First-principles data

Sc4HfTiIn6 (space group I4/mmm), +0.75% biaxial strain in the (001) plane | PBEsol+DMFT | theoretical band gap: 0.00 eV